Computed values

PBEsol predicts that Fe$_6$Pd$_8$CoNi [Cmmm] has a magnetization M of 1.45 μ_B/atom.